First-principles data

Formula & Space group & Functional & Remark & Result \\
\hline
AlInN$_{4}$ScY & Cm, #8 & SevenNet-0 (machine-learned potential) & - & shear modulus (VRH average) 90.05 GPa; polycrystalline Young's modulus (Hill) 232.2 GPa; maximum phonon frequency at Γ (simulation cell) 627.6 cm-1; energy relative to the composition-weighted average of YSc$_{2}$InN$_{4}$ and YAl$_{2}$InN$_{4}$ in their C2/m forms 17.65 meV/atom; VRH Poisson's ratio 0.290; polycrystalline longitudinal elastic wave velocity v$_{l}$ 7.279 km/s \\
CdCsCuS$_{2}$ & Cmme, #67 & GGA-PBEsol & - & shear modulus (VRH average) 9.50 GPa; polycrystalline Young's modulus (Hill) 25.00 GPa; maximum phonon frequency at Γ (simulation cell) 400.7 cm-1; VRH Poisson's ratio 0.316; polycrystalline longitudinal elastic wave velocity v$_{l}$ 2.721 km/s; transverse sound velocity v$_{t}$ of the polycrystalline aggregate 1.412 km/s \\
InGa4AlAs3N3 & P1 & PET-MAD-S 1.6 (machine-learned potential) & - & shear modulus (VRH average) 56.15 GPa; polycrystalline Young's modulus (Hill) 143.1 GPa; maximum phonon frequency at Γ (simulation cell) 683.6 cm-1; energy relative to the composition-weighted average of InGa$_{4}$AlN$_{6}$ and InGa$_{4}$AlAs$_{6}$ in their P3 forms 223.2 meV/atom; VRH Poisson's ratio 0.274; empirically estimated Vickers hardness 8.478 GPa \\
ordered Sc$_{0.75}$Al$_{0.25}$N & P-43m, #215 & GGA-PBEsol & - & shear modulus (VRH average) 49.26 GPa; polycrystalline Young's modulus (Hill) 133.9 GPa; energy relative to the composition-weighted average of AlN and ScN in their F-43m forms 71.19 meV/atom; VRH Poisson's ratio 0.359; polycrystalline longitudinal elastic wave velocity v$_{l}$ 8.084 km/s; transverse sound velocity v$_{t}$ of the polycrystalline aggregate 3.794 km/s \\
Co$_{4}$Pt & I4/m, #87 & MEAM (force field) & - & shear modulus (VRH average) 69.19 GPa; polycrystalline Young's modulus (Hill) 186.5 GPa; elastic constant C$_{11}$ 291.2 GPa; elastic constant C$_{12}$ 156.4 GPa; elastic constant C$_{13}$ 166.9 GPa; elastic constant C$_{33}$ 273.7 GPa \\
HgSeTe$_{2}$Zn$_{2}$ & Pm, #6 & PET-OMAD-S (machine-learned potential) & - & shear modulus (VRH average) 18.82 GPa; polycrystalline Young's modulus (Hill) 50.03 GPa; VRH Poisson's ratio 0.330 \\
AuCuPt$_{4}$ & P4/mmm, #123 & EAM (force field) & - & shear modulus (VRH average) 47.95 GPa; polycrystalline Young's modulus (Hill) 133.8 GPa; elastic constant C$_{11}$ 336.1 GPa; elastic constant C$_{12}$ 177.6 GPa; elastic constant C$_{13}$ 191.6 GPa; elastic constant C$_{33}$ 205.9 GPa \\
ZrAuCu3Ni & R3m & SevenNet-0 (machine-learned potential) & - & shear modulus (VRH average) 40.73 GPa; polycrystalline Young's modulus (Hill) 111.8 GPa; maximum phonon frequency at Γ (simulation cell) 320.5 cm-1; energy relative to the composition-weighted average of ZrAuCu$_{4}$ and ZrAuNi$_{4}$ in their F-43m forms -14.94 meV/atom; VRH Poisson's ratio 0.372; polycrystalline longitudinal elastic wave velocity v$_{l}$ 4.340 km/s \\
AuCoIn$_{2}$Sb$_{2}$ & R-3m, #166 & PET-OMat-S (machine-learned potential) & - & shear modulus (VRH average) 21.64 GPa; polycrystalline Young's modulus (Hill) 59.56 GPa; elastic constant C$_{11}$ 109.8 GPa; elastic constant C$_{12}$ 60.81 GPa; elastic constant C$_{13}$ 66.47 GPa; elastic constant C$_{33}$ 114.0 GPa \\
O$_{8}$SiTi$_{3}$ & Immm, #71 & r²SCAN & - & shear modulus (VRH average) 132.3 GPa; polycrystalline Young's modulus (Hill) 337.1 GPa; VRH Poisson's ratio 0.274; polycrystalline longitudinal elastic wave velocity v$_{l}$ 9.997 km/s; transverse sound velocity v$_{t}$ of the polycrystalline aggregate 5.581 km/s; elastic-constant Debye temperature T$_{D}$ 865.6 K \\
AgCsF$_{6}$Pb & P312, #149 & GAM & - & shear modulus (VRH average) 6.14 GPa; polycrystalline Young's modulus (Hill) 16.67 GPa; elastic constant C$_{11}$ 34.82 GPa; elastic constant C$_{12}$ 24.94 GPa \\
ordered In$_{0.75}$Al$_{0.25}$As$_{0.5}$Sb$_{0.5}$ & R3m, #160 & SevenNet-l3i5+D3(BJ) (machine-learned potential) & - & shear modulus (VRH average) 16.40 GPa; polycrystalline Young's modulus (Hill) 44.28 GPa; elastic constant C$_{11}$ 71.62 GPa; elastic constant C$_{12}$ 38.31 GPa; elastic constant C$_{13}$ 34.51 GPa; elastic constant C$_{33}$ 86.95 GPa \\
Ga2PSb & Pmn21 & PET-OMAD-S (machine-learned potential) & - & shear modulus (VRH average) 33.73 GPa; polycrystalline Young's modulus (Hill) 85.42 GPa; VRH Poisson's ratio 0.266; empirically estimated Vickers hardness 5.094 GPa; polycrystalline longitudinal elastic wave velocity v$_{l}$ 4.567 km/s; transverse sound velocity v$_{t}$ of the polycrystalline aggregate 2.578 km/s \\
Ni$_{2}$Sc$_{2}$Si & C2/c, #15 & MACE-MPA-0 (machine-learned potential) & - & shear modulus (VRH average) 41.29 GPa; polycrystalline Young's modulus (Hill) 110.2 GPa; VRH Poisson's ratio 0.335; polycrystalline longitudinal elastic wave velocity v$_{l}$ 5.714 km/s; transverse sound velocity v$_{t}$ of the polycrystalline aggregate 2.850 km/s; elastic-constant Debye temperature T$_{D}$ 382.8 K \\
ordered In$_{0.5}$Ga$_{0.5}$AlBSb$_{3}$ & C2, #5 & r²SCAN & - & shear modulus (VRH average) 36.37 GPa; polycrystalline Young's modulus (Hill) 91.22 GPa; energy relative to the composition-weighted average of InAlBSb$_{3}$ and GaAlBSb$_{3}$ in their Imm2 forms 4.806 meV/atom; VRH Poisson's ratio 0.254; empirically estimated Vickers hardness 5.493 GPa; polycrystalline longitudinal elastic wave velocity v$_{l}$ 4.592 km/s \\
Ga2SeSTe & No. 9 & r²SCAN & - & shear modulus (VRH average) 21.02 GPa; polycrystalline Young's modulus (Hill) 51.03 GPa; energy relative to the composition-weighted average of Ga$_{2}$Se$_{2}$Te and Ga$_{2}$S$_{2}$Te in their I41md forms 0.678 meV/atom; VRH Poisson's ratio 0.214; polycrystalline longitudinal elastic wave velocity v$_{l}$ 3.553 km/s; transverse sound velocity v$_{t}$ of the polycrystalline aggregate 2.144 km/s \\
AgHgS & C2/m, #12 & GGA-PBEsol & doubtful: it relaxed to a cell whose proportions differ from the given one's by over 8% & shear modulus (VRH average) 6.27 GPa; polycrystalline Young's modulus (Hill) 17.60 GPa; VRH Poisson's ratio 0.403; polycrystalline longitudinal elastic wave velocity v$_{l}$ 2.158 km/s; transverse sound velocity v$_{t}$ of the polycrystalline aggregate 0.872 km/s; elastic-constant Debye temperature T$_{D}$ 103.6 K \\
Cd3Hg3S2Se4 & P1 & PET-OMAD-S (machine-learned potential) & - & shear modulus (VRH average) 14.18 GPa; polycrystalline Young's modulus (Hill) 39.07 GPa; maximum phonon frequency at Γ (simulation cell) 263.9 cm-1; energy relative to the composition-weighted average of Cd$_{3}$SSe$_{2}$ and Hg$_{3}$SSe$_{2}$ in their Cc forms 1.113 meV/atom; VRH Poisson's ratio 0.377; polycrystalline longitudinal elastic wave velocity v$_{l}$ 3.278 km/s \\
ordered Ta$_{0.5}$Nb$_{1.5}$Ga & Amm2, #38 & PET-OMAD-S (machine-learned potential) & - & shear modulus (VRH average) 57.06 GPa; polycrystalline Young's modulus (Hill) 152.8 GPa; maximum phonon frequency at Γ (simulation cell) 227.2 cm-1; energy relative to the composition-weighted average of Nb$_{2}$Ga and Ta$_{2}$Ga in their I4/mmm forms -2.341 meV/atom; VRH Poisson's ratio 0.339; polycrystalline longitudinal elastic wave velocity v$_{l}$ 4.874 km/s \\
Au$_{3}$Bi$_{5}$Sb & P31m, #157 & PET-OMat-S (machine-learned potential) & - & shear modulus (VRH average) 12.11 GPa; polycrystalline Young's modulus (Hill) 34.00 GPa; elastic constant C$_{11}$ 79.81 GPa; elastic constant C$_{12}$ 44.30 GPa; elastic constant C$_{13}$ 51.53 GPa; elastic constant C$_{33}$ 77.01 GPa \\
Pd3Cu & Pm-3m & MEAM (force field) & - & shear modulus (VRH average) 50.38 GPa; polycrystalline Young's modulus (Hill) 138.6 GPa; elastic constant C$_{11}$ 224.2 GPa; elastic constant C$_{12}$ 165.2 GPa; elastic constant C$_{44}$ 72.15 GPa; VRH Poisson's ratio 0.375 \\
Na4MoN2S2 & P-1 & PET-MAD-S 1.6 (machine-learned potential) & - & shear modulus (VRH average) 14.46 GPa; polycrystalline Young's modulus (Hill) 37.49 GPa; maximum phonon frequency at Γ (simulation cell) 951.4 cm-1; VRH Poisson's ratio 0.296; polycrystalline longitudinal elastic wave velocity v$_{l}$ 4.429 km/s; transverse sound velocity v$_{t}$ of the polycrystalline aggregate 2.384 km/s \\
Co$_{2}$Ni & I4$_{1}$/amd, #141 & MEAM (force field) & - & shear modulus (VRH average) 95.64 GPa; polycrystalline Young's modulus (Hill) 248.7 GPa; elastic constant C$_{11}$ 302.8 GPa; elastic constant C$_{12}$ 164.2 GPa; elastic constant C$_{13}$ 157.9 GPa; elastic constant C$_{33}$ 299.5 GPa \\
Al$_{3}$CoNi$_{3}$Pt & P4mm, #99 & PET-OMat-S (machine-learned potential) & - & shear modulus (VRH average) 62.85 GPa; polycrystalline Young's modulus (Hill) 168.6 GPa; elastic constant C$_{11}$ 212.1 GPa; elastic constant C$_{12}$ 153.0 GPa; elastic constant C$_{13}$ 165.5 GPa; elastic constant C$_{33}$ 201.2 GPa \\